Ir4Bi3SbSe4 in R3 by HSE06 → onset energy of strong light absorption (abs. coeff. 10/μm) 1.999 eV, R at 589 nm 45.87 %, real refractive index (589 nm) 5.094, 589 nm extinction coefficient 0.712, real refractive index (193 nm) 2.006, 193 nm extinction coefficient 2.406
Cs2TeI4 in I4/mmm, (101) surface, 19.3 Å film by WC → ionization potential 4.85 eV
Fe2Co2Al7 in #12 by MVS → net magnetization 0.47 μB/atom
WMo2Cr in P4/mmm, (110) surface, 4.3 Å film by HSE06 (remark: doubtful: it includes the strain energy of another functional's geometry) → surface energy σ 3.25 J m⁻²
langasite-type Ba3Ga3Si2NbO14, substitutional K impurity at the Ba site, 1 in every 6 substituted by r2SCAN+D3(BJ)-ATM → calculated maximum bandgap in the neighbourhood of the Fermi energy 3.605 eV, calculated E_LUMO − E_HOMO 0.524 eV
Au2Cu3InSn6 in #148, neutral Cu vacancy (next to 1 Au, 1 In and 6 Sn), 24-atom supercell, referenced to the pure elements by HSE06 (remark: doubtful: it includes the strain energy of another functional's geometry) → formation enthalpy 0.20 eV
Co6SiGe2 in #189, substitutional As impurity at the Ge site, 1 in every 6 substituted by PBEsol → substitution energy 0.11 eV
W16Ge4GaSi27 in I4mm by rev-vdW-DF2 → D(E) averaged from about 0.4 eV below to about 0.4 eV above EF 0.179 states/eV per atom
Ir2AuSi2 in #139 by r2SCAN → cell volume per atom 15.3 Å^3/atom
SrPtAs in #109, substitutional Ca impurity at the Sr site, 1 in every 10 substituted by PBEsol → substitution energy 0.06 eV
La2C2O in #15, (010)-oriented surface, film 4.3 angstroms in thickness by HSE06 (remark: doubtful: it includes the strain energy of another functional's geometry) → surface energy σ 0.83 J m⁻²
MgB2C2 in Pnnm, neutral Mg vacancy, 60-atom cell, from the pure elements by r2SCAN+D3(BJ) (remark: doubtful: it includes the strain energy of another functional's geometry) → formation enthalpy 3.15 eV
MgHg4STe4 in #44, (010)-oriented surface, film 9.1 angstroms in thickness by mBEEF → EA 4.34 eV
Zr2Si in I4/mmm, (100) surface, 5.8 Å film by HSE06 → vacuum work function 3.40 eV
Sc4In3N7 in #44, neutral In on the Sc site (site 2 of 4), 28-atom supercell, referenced to the pure elements by PET-OMat-S (machine-learned potential) → formation enthalpy 4.28 eV
Zr4NiGa in #97 by optB88-vdW (remark: doubtful: it includes the strain energy of another functional's geometry) → ΔEf -0.38 eV/atom
CdZn2S3 in #44, substitutional Ag impurity at the Cd site, 1 in every 5 substituted by r2SCAN+D3(BJ) → substitution energy 2.23 eV
K2AgAuTe2 in #187 by PBEsol → elastic stiffness constant C33 25.49 GPa, elastic stiffness constant C44 10.97 GPa, Poisson's ratio (Voigt–Reuss–Hill average) 0.277, longitudinal sound velocity vl (polycrystalline) 2.964 km s⁻¹, vt (polycrystal) 1.647 km s⁻¹, ΘD (elastic) 174.3 K
famatinite Cu3SbS4, substitutional Te impurity at the Sb site, 1 in every 4 substituted by PET-OMat-S (machine-learned potential) → substitution energy 1.07 eV
BaIrRhP2 in #119 by OFR2 (remark: doubtful: it includes the strain energy of another functional's geometry) → ΔEf -0.97 eV/atom
LuGaB2O5N in #1, dopants on mutually distant sites by r2SCAN → net spin magnetic moment per cell 2 Bohr magnetons, maximum atom-resolved spin moment 0.506 Bohr magnetons, pair binding energy (negative = bound) -0.017 eV
Tl2HgSe2 in #55, (010)-oriented surface, film 22.8 angstroms in thickness by PBEsol → calculated smallest direct gap 0.773 eV
Ti4WRu3 in #123 by PBEsol → ΔEf -0.56 eV/atom
SrY4Se5 in #166, neutral Y vacancy (site 1 of 2), cell size N_atoms = 30 by PBEsol → D(E) averaged from about 0.4 eV below to about 0.4 eV above EF 0.349 states/eV per atom
Ti5MoBi2 in #139, substitutional Ta impurity at the Ti site (14-fold site), 1 in every 20 substituted by HISS → D(E) averaged from about 0.4 eV below to about 0.4 eV above EF 0.512 states/eV per atom
Cd3Zn13Au2Se12Te6 in #8, middle impurity pair by r2SCAN+rVV10+SOC (remark: doubtful: it includes the strain energy of another functional's geometry) → pair binding energy (negative = bound) -0.176 eV
Ta5Mn4Fe in #123, (101)-oriented surface, film 8.9 angstroms in thickness by HISS (remark: doubtful: it includes the strain energy of another functional's geometry) → surface energy σ 1.98 J m⁻²
SnPb5SeTe3S2 in #6 by HSE06 → density ρ 7.202 g/cc, mean nearest-neighbour distance 2.888 Å, lattice parameter along the a axis 7.745 Å, length of lattice vector b 4.411 Å, unit cell dimension c 11.34 Å, β (conventional cell) 90.56 °
Pb6S2SeTe3 in #5, neutral O at an interstitial site, 36-atom supercell, referenced to the pure elements by optB86b-vdW (remark: doubtful: it includes the strain energy of another functional's geometry) → formation enthalpy 0.02 eV
PtRh3Al4 in #229 by PBEsol → cell volume per atom 13.4 Å^3/atom
CuAl2-type FeGe2, (100)-oriented surface, film 8.7 angstroms in thickness by r2SCAN → D(E) averaged from about 0.2 eV below to about 0.2 eV above EF 0.527 states/eV per atom, spin polarization near the Fermi level -12.81 %, maximum atom-resolved spin moment 2.287 Bohr magnetons
Zr6PtPd in #139 by PBEsol → ΔEf -0.47 eV/atom